Computed values

Formula; Symmetry; Case; Functional; Remark; Result
bare Ru(0001) surface; -; "band of the skeletal bend at C bonded to two C and three Ru (mixed with the Ru-C stretch of CH bonded to two C and Ru; bend of CH bonded to two C and Ru; one mode per cell) at the reacting site after the step C5H5* → C5H4* + H* (earlier: Cp is adsorbed alone), 1.0 nm² surface cell"; PBEsol; "such values missed their lab check in r2SCAN+rVV10; the product may have lower forms"; harmonic wavenumber 636 cm^-1
α-calcium fluoride; -; complex formed by an interstitial hydrogen atom and yttrium on the calcium site, charge 0, C4v symmetry, local vibrational mode: the highest of 3, mainly a stretch of Y-H; PBEsol at r2SCAN's lattice; -; harmonic wavenumber 1029 cm^-1
α-cristobalite SiO₂(101) slab bearing 4.9 single silanols (≡Si-OH) per square nanometer of surface; -; "band of the scissor of CH2 bonded to two C (one mode per cell) at the reacting site before the step O-Ru(EtCp)* + N2H4 → O-Ru(NHNH2)* + EtCpH (earlier: Ru(EtCp)(dmpd) binds at O-H and loses dmpd as Hdmpd; dmpd = 2,4-dimethylpentadienyl), 1.6 nm² surface cell"; r2SCAN+rVV10; such values missed their lab check in r2SCAN+rVV10; harmonic wavenumber 1462 cm^-1
wurtzite GaN; P63mc; Fe on Ga's site next to interstitial Be, charge +2, Cs symmetry, local vibrational mode: the 3rd highest of 5, in a phonon gap; RPBE at r2SCAN's lattice; its lab check passed, but had no case like this; harmonic wavenumber 474 cm^-1
H-terminated Si(100)-(2×1) (one H per dimer atom); -; "band of the Hf-N stretch of N bonded to two C and Hf (mixed with the rock of CH3 bonded to C; skeletal bend at N bonded to two C and Hf; one mode per cell) at the reacting site after the step Si-H* + Hf(NEt2)4 → Si-Hf(NEt2)3* + HNEt2, 1.2 nm² surface cell"; rev-vdW-DF2; the product may have lower forms; harmonic wavenumber 448 cm^-1
amorphous InGaZnO₄ with a surface OH density of 6.9 nm⁻²; -; band of the In-O stretch of OH bonded to Hf and In (one mode per cell) at the reacting site after the step O-HfCl3* + H2O → O-HfCl2(OH)* + HCl (earlier: HfCl4 binds at O-H and loses Cl as HCl), 1.2 nm² surface cell; rev-vdW-DF2; "such values missed their lab check in r2SCAN+rVV10; one small patch, and a learned potential made the glass; other bonds also changed, which the equation doesn't show; the product may have lower forms"; harmonic wavenumber 480 cm^-1
AlN (aluminum nitride); -; complex formed by a nitrogen self-interstitial and scandium on the aluminum site, charge 0, Cs symmetry, local vibrational mode: the only one, mainly a stretch of N-N; r²SCAN; -; "harmonic wavenumber 1312 cm^-1; localised-mode wavenumber in the harmonic approximation for ¹⁵N rather than ¹⁴N on the defect's N site 1291 cm^-1; ω_harm (¹⁴N → ¹⁵N at an N 1.35 Å from the defect N) 1290 cm^-1"
β-Si₃N₄(0001) functionalized with NH₂ at 6.0/nm² and NH at 6.0/nm²; -; band of the N-H stretch of weakly hydrogen-bonded NH bonded to Ru and Si (one mode per cell) at the reacting site after the step N-H* + RuCp2 → N-Ru(C5H5)* + CpH, 1.5 nm² surface cell; r2SCAN+rVV10; "such values missed their lab check in r2SCAN+rVV10; the product may have lower forms"; "harmonic wavenumber 3532 cm^-1; harmonic wavenumber with deuterium substituted for hydrogen 2585 cm^-1"
hydroxylated monoclinic HfO₂(001) (bridging OH density 7.6 nm⁻²); -; "band of the bend of OH bonded to two Hf (the 2nd highest in wavenumber of 3 such; 3 modes per cell) at the reacting site after the step O-H* + O-MoO2Cl* → (O)2MoO2* + HCl (earlier: MoO2Cl2 binds at O-H and loses Cl as HCl), 1.1 nm² surface cell"; rev-vdW-DF2; "such values missed their lab check in r2SCAN+rVV10; the product may have lower forms"; harmonic vibrational frequency (intensity-weighted average) 759 cm^-1
alpha-quartz germania; -; phosphorus on the germanium site, charge +1, C2 symmetry, local vibrational mode: the 4th highest of 9, mostly of atoms other than the defect's P; r²SCAN; its lab check passed, but had no case like this; harmonic wavenumber 1047 cm^-1
rhombohedral LaAlO3; R-3c; Mg on Al's site next to interstitial H, charge 0, C1 symmetry, local vibrational mode: the highest of 4, mainly a stretch of O-H; r²SCAN; "may depend on the cell's size and k-points; rough, as the stretch pulls hard on its neighbours"; "harmonic wavenumber 3150 cm^-1; harmonic vibrational frequency of the deuterated defect (H → D) 2302 cm^-1; harmonic wavenumber after ¹⁶O → ¹⁸O isotopic substitution of one oxygen atom 0.99 Å from the defect's hydrogen 3139 cm^-1"
bixbyite yttria; -; complex formed by zirconium on the yttrium site and silicon on the yttrium site, charge -1, C1 symmetry, local vibrational mode: the highest of 2 found about its light atoms, mainly a stretch of O-Si; HSE06 at r2SCAN's lattice; its lab check passed, but had no case like this; harmonic wavenumber 763 cm^-1
monoclinic zirconium dioxide; -; complex formed by strontium on the zirconium site and nitrogen on the oxygen site, charge -1, at a 3-fold site of O, C1 symmetry, local vibrational mode: the only one, mainly a stretch of O-N; RPBE at r2SCAN's lattice; "its lab check passed, but had no case like this; may lie within the host's longitudinal optical band"; harmonic wavenumber 824 cm^-1
bare Mo(110) surface; -; band of the C-H stretch of CH bonded to two C and Mo (one mode per cell) at the reacting site before the step C5H5* + H* → CpH (earlier: CpH dissociates at a bond to H), 1.1 nm² surface cell; r2SCAN+rVV10; such values missed their lab check in r2SCAN+rVV10; "harmonic wavenumber 3196 cm^-1; anharmonic frequency (Morse estimate) 3067 cm^-1; harmonic wavenumber with deuterium substituted for hydrogen 2364 cm^-1"
hydroxylated α-Al2O3(0001), with 15.3 bridging OH per nm²; -; band of the Al-O stretch of OH bonded to two Al (one mode per cell) at the reacting site after the step O-H* + O-SiMe2(NMe2)* → (O)2SiMe2* + HNMe2 (earlier: SiMe2(NMe2)2 binds at O-H and loses NMe2 as HNMe2), 1.4 nm² cell; PBEsol; "such values missed their lab check in r2SCAN+rVV10; the product may have lower forms; less sure, as it couples to atoms that were held"; harmonic wavenumber 643 cm^-1